Simulation summary

DFT-r2SCAN run on GeSiTh2 (Pmc2_1) finished: density = 9.32 g/cm³, energy above competing phases = 64 meV/atom, cohesive energy = 5.85 eV/atom, states at Fermi level = 0.46 per eV per atom
r2SCAN+rVV10 run on MgCd2S3 (Imm2) finished: density = 3.96 g/cm³, energy above competing phases = 21 meV/atom, cohesive energy = 3.35 eV/atom
DFT-r2SCAN run on AuRbS2Zn (Cccm) finished: density = 5.43 g/cm³, energy above competing phases = 13 meV/atom, cohesive energy = 3.22 eV/atom
r2SCAN+U run on Ga2MgMn2O8 (Imm2) finished: density = 4.76 g/cm³, energy above competing phases = 64 meV/atom
DFT-r2SCAN run on Ca4GeO6 (R-3c) finished: density = 4.02 g/cm³, energy above competing phases = 88 meV/atom, cohesive energy = 5.53 eV/atom
DFT-r2SCAN run on alpha-Ni2P2Th finished: density = 8.62 g/cm³, energy above competing phases = -56 meV/atom, cohesive energy = 5.52 eV/atom, states at Fermi level = 0.48 per eV per atom
DFT-r2SCAN run on CIn2S (I-42d) finished: density = 5.48 g/cm³, energy above competing phases = 359 meV/atom, cohesive energy = 3.84 eV/atom
DFT-r2SCAN run on ErGeIr (Pnma) finished: density = 13.02 g/cm³, energy above competing phases = 28 meV/atom, states at Fermi level = 0.50 per eV per atom
DFT-r2SCAN run on YAgIn2 (Cmcm) finished: density = 7.63 g/cm³, energy above competing phases = 24 meV/atom, cohesive energy = 3.39 eV/atom, states at Fermi level = 0.40 per eV per atom
DFT-r2SCAN run on B2CLaPt2 (I4/mmm) finished: density = 11.53 g/cm³, energy above competing phases = 20 meV/atom, cohesive energy = 6.60 eV/atom, states at Fermi level = 0.34 per eV per atom
r2SCAN+rVV10 run on O8RbS2Tl (R32) finished: density = 4.65 g/cm³, energy above competing phases = 14 meV/atom, cohesive energy = 4.23 eV/atom
r2SCAN+U run on GaNbO4 (I4_1md) finished: density = 5.77 g/cm³, energy above competing phases = 52 meV/atom
r2SCAN+rVV10 run on LiSe4Ta2 (P-3m1) finished: density = 8.29 g/cm³, energy above competing phases = 18 meV/atom, cohesive energy = 5.23 eV/atom, states at Fermi level = 0.41 per eV per atom
r2SCAN+U run on F6GaTi (P-1) finished: density = 3.84 g/cm³, energy above competing phases = 0 meV/atom
DFT-r2SCAN run on Cu2In2S3Te (C2) finished: density = 5.18 g/cm³, energy above competing phases = 29 meV/atom, cohesive energy = 3.51 eV/atom
DFT-r2SCAN run on rutile FeF2 (P42/mnm) finished: density = 4.33 g/cm³, energy above competing phases = -39 meV/atom, cohesive energy = 4.51 eV/atom [experimental value: density = 4.28 g/cm³ (rutile), cohesive energy = 4.29 eV per atom (heats of formation)]
r2SCAN+U run on B3Li2Mn3O9 (P1) finished: density = 3.39 g/cm³, energy above competing phases = 57 meV/atom
DFT-r2SCAN run on C3Mg2 (Pnnm) finished: density = 2.24 g/cm³, energy above competing phases = 59 meV/atom, cohesive energy = 5.19 eV/atom [experimental value: density = 2.21 g/cm³ (X-ray density)]
r2SCAN+rVV10 run on CdC2O4 (P21/c) finished: density = 4.16 g/cm³, energy above competing phases = 88 meV/atom, cohesive energy = 5.33 eV/atom
DFT-r2SCAN run on Al4O7Sr (Pnma) finished: density = 3.10 g/cm³, energy above competing phases = 87 meV/atom, cohesive energy = 6.25 eV/atom [experimental value: Al4O7Sr (β, orthorhombic, Cmme): density = 4.84 g/cm³ (single crystal, X-ray density, phase prepared at high pressure)]
DFT-r2SCAN run on Cd2MgTe4Zn (I-42m) finished: density = 5.15 g/cm³, energy above competing phases = 8 meV/atom, cohesive energy = 2.48 eV/atom
r2SCAN+D4 run on SeTeTi (P3m1) finished: density = 5.61 g/cm³, energy above competing phases = -8 meV/atom, states at Fermi level = 0.33 per eV per atom [experimental value: SeTeTi (CdI2 type, P-3m1): density = 5.79 g/cm³ (X-ray diffraction)]
r2SCAN+rVV10 run on Cd2BeTe3 (Cc) finished: density = 5.71 g/cm³, energy above competing phases = 20 meV/atom, cohesive energy = 2.82 eV/atom
DFT-HSE06 run on P2SrZr (R-3m) finished: density = 4.37 g/cm³, energy above competing phases = -4 meV/atom